First-principles data

compound, space group, theory, ΔE_S (RPBE) [eV]
LuPt2B, P6222, RPBE, -2.304